Simulation summary

- Na2CdTiSe4 (Pc), (101) surface: r²SCAN+rVV10 surface formation energy 0.4 J/m²
- La₂SnO₅ (210) surface (#62): DFT (r2SCAN) surface formation energy 0.8 J/m²
- Ca₅Sn₂ (131) surface (#66): DFT (r2SCAN) surface formation energy 0.6 J/m²
- Ag₅Bi₄Se₄S₅ (101) surface (#139): r²SCAN+rVV10 surface formation energy 0.5 J/m²
- Ca₂PtCuAs₂ (10-12) surface (#187): DFT (r2SCAN) surface formation energy 0.9 J/m²
- Fe2CoSn (Cmcm), (100) surface: DFT (r2SCAN) surface formation energy 1.4 J/m²
- Zr3N2S2 (R-3m), (0001) surface: r²SCAN+D4 surface formation energy 0.1 J/m²
- Li₃CuHgZnSnSiS₈ (120) surface (#3): DFT (r2SCAN) surface formation energy 0.5 J/m²
- BaTaO₃ (211) surface (#221): r²SCAN+rVV10 surface formation energy 1.6 J/m²
- hcp cadmium metal (10-10) surface: r²SCAN+rVV10 surface formation energy 0.8 J/m²; vs lab value: Cd (phase not stated): mean surface energy = 0.67 J/m² (573 K)
- Ac₃Cu₄Si₄ (112) surface (#71): DFT (r2SCAN) surface formation energy 1.1 J/m²
- NiSnP2S6 (R3), (01-15) surface: r²SCAN+rVV10 surface formation energy 0.2 J/m²
- copper disulfide (001) surface (#113): r²SCAN+rVV10 surface formation energy 0.2 J/m²
- MgMnTa₄O₁₂ (010) surface (#65): DFT (r2SCAN) surface formation energy 1.0 J/m²
- Ba₂Ga₆Sn₉Sb₂ (311) surface (#216): r²SCAN+rVV10 (remark: may be polar) surface formation energy 0.7 J/m²
- GeSi3 (P-3m1), (10-11) surface: r²SCAN+rVV10 (remark: may be polar) surface formation energy 1.4 J/m²